[DFT-HSE06] (1 0 0) monoclinic AgVF₆ surface (C2/m), d_slab = 7.8 Å: theoretical band gap Eg = 2.3 eV
[HSE06+D3] monoclinic W₂MoSe₃STe₂ (Cm): energy relative to the composition-weighted average of W₂MoS₄Te₂ and W₂MoSe₄Te₂ in their Cm forms = 0.546 meV atom⁻¹
[DFT-PBEsol] (0 1 0) monoclinic RuIr₂Co surface (Cm), d_slab = 6.7 Å: D(E) averaged from about 0.2 eV below to about 0.2 eV above EF = 1.587 states/eV per atom, spin polarization ratio near the Fermi energy = -9.55 %, largest local spin magnetic moment μ_spin = 1.612 μB
[DFT-HSE06] triclinic Y₉ZrIn₆ (P1), pair in the far arrangement: D(E) averaged from about 0.4 eV below to about 0.4 eV above EF = 0.656 states/eV per atom
[HISS] tetragonal Sr₂Mg₂SiGe (P4mm), neutral N in an interstitial position, calculated in a cell of 24 atoms: D(E) averaged from about 0.4 eV below to about 0.4 eV above EF = 0.206 states/eV per atom
[DFT-r2SCAN] (1 1 0) cubic MgNbRuAl surface (F4̄3m), d_slab = 13.3 Å: surface formation energy = 2.0 J/m2
[PET-OMat-S (machine-learned potential)] triclinic Pb₂SnSeTe₂ (P1), neutral Te vacancy (site 2 of 4), 24-atom supercell, elemental reference states: formation energy = 2.0 eV
[DFT (LDA)] monoclinic Ni₃Al₈ (C2/m): D(E) averaged from about 0.4 eV below to about 0.4 eV above EF = 0.488 states/eV per atom